Computed values

We ran HSE06 on TaBO4 (tantalum orthoborate) in I4_1/a and found that its calculated band-gap energy is 4.74 eV.
When the (121) surface of MoOsB2 in Imm2 is calculated with PBEsol, the surface formation energy is 3.05 J m-2.
When Na2NiGa6Al20O41 in Cm is calculated with r2SCAN, the ΔHf is -2.92 eV atom⁻¹.
When Bi2Si2O7 in C2/m is calculated with derived from the study of a defect (r²SCAN, against HSE06's band edges), and from the study of self-trapping (r²SCAN, with the carrier's self-interaction removed), the energy change on substituting a proton for a hole is -1.28 eV.
We ran r2SCAN on NiAl2O in P-4m2 and found that its ΔHf is -1.46 eV atom⁻¹.
We ran r2SCAN on Nb3IrB4 in Pmmm and found that its volume is 11.0 Å3/atom.
We ran r2SCAN on Sc6Zr2WC8 in R-3 and found that its ΔHf is -0.64 eV atom⁻¹.
We ran r²SCAN+rVV10 on the (101) surface of Y2NiSb2 in I-42d (no spin) and found that its surface formation energy is 1.21 J m-2.
We ran r2SCAN on Ti2Ag3C in P-3m1 and found that its ΔHf is -0.36 eV atom⁻¹.
When a Si atom occupying a P lattice site in MgAl2GeP4 in Pmn2_1 is calculated with the study of a defect (r²SCAN, against HSE06's band edges), the energy of formation of the defect with the Fermi energy at the gap centre, in the growth limit that favours it is 2.65 eV.
We ran r2SCAN on the (1 0 0) Ag24TaO4(PO4)7 surface in I23 and found that its surface formation energy is 0.50 J m-2.
When NiB in Cmcm is calculated with r2SCAN, the bulk modulus B0 is 278 GPa.
When ZrIr2Zn in P4/mmm is calculated with r2SCAN, the ΔHf is -0.73 eV atom⁻¹.
We ran r²SCAN+rVV10 on YBiS3 in Pnma and found that its ρ is 5.67 g/cm³, its formation energy with respect to competing phases is 5 meV per atom and its atomisation energy per atom is 4.66 eV atom⁻¹.
When AmN in Fm-3m is calculated with r2SCAN, the volume is 15.7 Å3/atom.
We ran HSE06 on La2CeYTi2O10 in Pmn2_1 and found that its calculated band-gap energy is 2.46 eV.
We ran HSE06, of the electrons alone, at long wavelengths on aeschynite-type calcium metatantalate and found that its index of refraction is 2.059 and its birefringence δ is 0.152.
When Cu2NiAlS4 in Pc is calculated with r2SCAN, the volume is 17.9 Å3/atom.
When Lu5GaTe4 in I4/m is calculated with r2SCAN, the shear modulus is 38 GPa and the Young's modulus (Y) is 95 GPa.
We ran r2SCAN on Ca5Au2Tl4 in Pbam and found that its ΔHf is -0.61 eV atom⁻¹.
When NaBi2OS2Cl in P4/nmm is calculated with r²SCAN+rVV10, the shear modulus is 27 GPa and the Young's modulus (Y) is 70 GPa.
We ran r2SCAN on Sb2O5 (antimonic oxide) in Pnma and found that its ΔHf is -1.40 eV atom⁻¹. As measured, Sb2O5 (C2/c) has a formation enthalpy of -971.9 kJ/mol (298 K).
We ran r2SCAN on IrSiP in Pmn2_1 (elements: metals) and found that its formation energy E_f of the most favorable swap defect between two different elements is 4.39 eV.
When CaZrSb in I4/mmm is calculated with r²SCAN+rVV10, the magnetic moment is 0.00 μ_B/atom.
When PbHg10Ge4Te20 in I-4 is calculated with HSE06, the calculated band-gap energy is 0.60 eV.
We ran r2SCAN on CaYNi4 in F-43m and found that its ρ is 6.71 g/cm³, its formation energy with respect to competing phases is 29 meV per atom, its atomisation energy per atom is 4.38 eV atom⁻¹ and its electronic DOS g(EF) is 0.96 per eV per atom.
We ran r²SCAN+rVV10 on the (211) surface of CuSbAs2 in I-42d and found that its surface formation energy is 0.66 J m-2.
We ran r2SCAN on Y4Zr3Nb4C8 in C2/m and found that its bulk modulus B0 is 126 GPa.
We ran r2SCAN on Ni3InSbS2 in R-3m and found that its volume is 16.2 Å3/atom.
When TaN (tantalum(III) nitride) in Pm is calculated with r2SCAN, the ρ is 14.68 g/cm³, the formation energy with respect to competing phases is 28 meV per atom, the atomisation energy per atom is 7.70 eV atom⁻¹ and the electronic DOS g(EF) is 0.04 per eV per atom. In experiments on TaN (hexagonal, P-62m), the density is 14.36 g/cm³ (theoretical (X-ray) density) and the cohesive energy is 7.8 eV per atom (atomization enthalpy at 298 K, thermochemical cycle).
When Bi5CuMo4O20 in C2/c is calculated with HSE06, the calculated band-gap energy is 3.10 eV.
When the (1 1 2) LaIr2Ga2 surface in P4/nmm is calculated with r2SCAN, the surface formation energy is 1.35 J m-2.